DFT results

ωB97X-D3(BJ) gives the gas-phase abstraction Al(N(CH3)2)3 + O → Al(CH3NCH2)(N(CH3)2)2 + OH a reaction entropy at 298 K and 1 bar of 45.1 J/(mol K) and a zero-point contribution to the reaction enthalpy of -14.5 kJ/mol.

ωB97X-D3(BJ) gives the reaction of MoOCl4 with CH3CH2OH to form MoO(CH3CH2O)Cl3 and HCl in the gas phase a reaction entropy at 298 K and 1 bar of -19.0 J/(mol K) and a zero-point contribution to the reaction enthalpy of -9.1 kJ/mol.

ωB97X-D3(BJ) gives the gas-phase ligand exchange HfF4 + SiH2I2 → HfF3I + SiH2FI a reaction entropy at 298 K and 1 bar of 16.2 J/(mol K) and a zero-point contribution to the reaction enthalpy of 1.9 kJ/mol.

ωB97X-D3(BJ) predicts that the gas-phase oxidative addition CuCp + CH4 → CuH(CH3)Cp (remark: a species has a lower, rearranged form; a species is a high-lying triplet, not what would really form) has a reaction entropy at 298 K and 1 bar of -81.6 J/(mol K) and a zero-point contribution to the reaction enthalpy of -14.6 kJ/mol.